Computed values

At the MACE-MPA-0 (machine-learned potential) level, ZrNiO3 (No. 148) (under biaxial strain of +0.5% in the (10-10) plane) shows an energy relative to the unstrained cell of 0.429 meV/atom and a mean in-plane stress, positive in tension of 1.155 GPa.

At the PBEsol+D3 level, BaSnF6 (Fm-3m) (+1.6% biaxial strain in the (001) plane) shows an energy relative to the unstrained cell of 4.359 meV/atom and a mean in-plane stress, positive in tension of 1.751 GPa.

According to SevenNet-0+D3(BJ) (machine-learned potential), zircon-type lutetium orthovanadate (under biaxial strain of +2.4% in the (001) plane) has an energy relative to the unstrained cell of 10.89 meV/atom and a mean in-plane stress, positive in tension of 5.402 GPa.

According to PET-MAD-S 1.6 (machine-learned potential), zinc-blende ZnS (F-43m) (+0.8% biaxial strain in the (110) plane) has an energy relative to the unstrained cell of 1.090 meV/atom and a mean in-plane stress, positive in tension of 1.120 GPa.

According to SevenNet-0 (machine-learned potential), InGa2AlP4 (P-4m2) (+1% biaxial strain in the (001) plane) has an energy relative to the unstrained cell of 1.405 meV/atom and a mean in-plane stress, positive in tension of 1.020 GPa.

According to r2SCAN+rVV10, Cu2SiS3 (No. 44) (under biaxial strain of -0.75% in the (010) plane) has an energy relative to the unstrained cell of 1.024 meV/atom and a mean in-plane stress, positive in tension of -1.276 GPa.

At the MACE-MPA-0 (machine-learned potential) level, CuPtLa2 (No. 38) (under biaxial strain of -3.6% in the (100) plane) shows an energy relative to the unstrained cell of 11.28 meV/atom and a mean in-plane stress, positive in tension of -2.223 GPa.

At the PBEsol level, ordered Cd0.6Zn0.4Se0.6S0.2Te0.2 (No. 8) (ε_[010] = +2%, uniaxial) shows an energy relative to the unstrained cell of 1.708 meV/atom and a uniaxial stress, positive in tension of 1.050 GPa.

According to MEAM (force field), Si7C (P-4m2) (+1% biaxial strain in the (001) plane, other dimensions held) has an energy relative to the unstrained cell of 2.642 meV/atom and a mean in-plane stress, positive in tension of 2.372 GPa.

According to GFN1-xTB (tight binding), ordered Sn0.5Ge0.5 (No. 166) (+2% (0001) biaxial strain, out-of-plane dimension fixed) has an energy relative to the unstrained cell of 7.809 meV/atom and a mean in-plane stress, positive in tension of 2.017 GPa.

According to optB88-vdW, niobium diphosphide (No. 12) (ε = +3.6% along [010], all other strain components zero) has an energy relative to the unstrained cell of 15.08 meV/atom and a uniaxial stress, positive in tension of 7.868 GPa.

According to PBEsol, InYAgNaI6 (No. 146) (under biaxial strain of +1% in the (0001) plane) has an energy relative to the unstrained cell of 0.464 meV/atom and a mean in-plane stress, positive in tension of 0.198 GPa.

At the PBEsol level, WY6O12 (No. 148) (under biaxial strain of +1.5% in the (11-20) plane) shows an energy relative to the unstrained cell of 4.556 meV/atom and a mean in-plane stress, positive in tension of 3.611 GPa.

According to PBEsol, silicon (No. 206) ([001]–[110] shear strain: +1.8%) has an energy relative to the unstrained cell of 1.169 meV/atom and a shear stress of 1.160 GPa.

At the HSEsol level, In3Zn3Co3Zr2Hf (No. 44) (+1.5% (001) biaxial strain, out-of-plane dimension fixed) shows an energy relative to the unstrained cell of 6.579 meV/atom and a mean in-plane stress, positive in tension of 4.341 GPa.

According to r2SCAN, AlInBP3 (No. 8) (ε_[010] = +2.4%, uniaxial) has an energy relative to the unstrained cell of 4.507 meV/atom and a uniaxial stress, positive in tension of 3.218 GPa.

At the r2SCAN+D3(BJ) level, magnesium telluride (No. 166) (ε_[11-20] = -3%, uniaxial) shows an energy relative to the unstrained cell of 3.577 meV/atom and a uniaxial stress, positive in tension of -1.178 GPa.

At the LDA level, PdYP (No. 194) (+3% (0001) biaxial strain, out-of-plane dimension fixed) shows an energy relative to the unstrained cell of 34.74 meV/atom and a mean in-plane stress, positive in tension of 9.807 GPa.

At the PBEsol level, AlFe4VSi2 (No. 166) (under biaxial strain of -0.75% in the (10-10) plane) shows an energy relative to the unstrained cell of 1.994 meV/atom and a mean in-plane stress, positive in tension of -4.054 GPa.

At the TPSS level, rocksalt indium monoselenide (under biaxial strain of +1.5% in the (001) plane) (remark: doubtful: the k-mesh, or the interpolation on it, may be too coarse) shows an energy relative to the unstrained cell of 2.811 meV/atom and a mean in-plane stress, positive in tension of 0.799 GPa.

According to r2SCAN, K2HgSiSe4 (I-42m) (+1.2% uniaxial strain along [001]) has an energy relative to the unstrained cell of 0.900 meV/atom and a uniaxial stress, positive in tension of 0.869 GPa.

At the EAM (force field) level, AlAgCo2 (No. 156) (ε = +2% along [1-100], all other strain components zero) shows an energy relative to the unstrained cell of 3.384 meV/atom and a uniaxial stress, positive in tension of 3.806 GPa.

At the PET-MAD-S 1.6 (machine-learned potential) level, Al4Ga2N3As3 (No. 8) (ε_[100] = +0.8%, uniaxial) shows an energy relative to the unstrained cell of 0.199 meV/atom and a uniaxial stress, positive in tension of 0.439 GPa.

According to LDA, cubic tin dioxide (No. 205) ([110]–[001] shear strain: +0.75%) has an energy relative to the unstrained cell of 0.235 meV/atom and a shear stress of 0.879 GPa.